First-principles data

| formula | system | method | remark | partial charge of the reacting Cu atom at the transition state from Bader analysis [e] | partial charge of the reacting C atom at the transition state from Bader analysis [e] | partial charge of the reacting H atom at the transition state from Bader analysis [e] |
|---|---|---|---|---|---|---|
| clean Cu(111) | reaction HfCp(NMe2)3 → C11H22HfN3* + H* (by C-H scission; HfCp(NMe2)3 = (cyclopentadienyl)tris(dimethylamido)hafnium) at a full inhibitor layer of acetylacetone (enol) (bound by Hacac → C5H7O2* + ½ H2; 2.7 per nm²), 1.48 nm² supercell | r2SCAN+rVV10 | the inhibitors move aside, over an unknown barrier | 0.06 | 0.53 | -0.27 |